DFT results

With HISS, we obtain for N substituting for the Ge atom at a dangling-bond site (three Ge back bonds) near the GeO2/Ge(001) interface (located in Ge, interface 2 at a distance of 1.4 Å) (remark: one site in one model; a metastable level in HSE06; the same calculation in HSE06 missed its lab check) a transition level above valence band of Ge (0/-1) of 0.55 eV and a transition level above valence band of Ge (-1/-2) of 0.57 eV. Calculations on interstitial O near the interface of HfO2 on Ge(001) (1.1 Å into the Ge from interface 1, the upper (001) face of Ge against HfO2, bonded to 2 Ge at charge +2, bonded to 1 Ge + 1 Hf at charge -2) with HISS (remark: one site in one model; a metastable level in HSE06; includes a wider rearrangement of the stack; its rebonding leaves an atom further out short of a bond; not converged with the cell's size; its depth differs with its charge; the same calculation in HSE06 missed its lab check) yield a transition level above valence band of Ge (-1/-2) of 0.67 eV.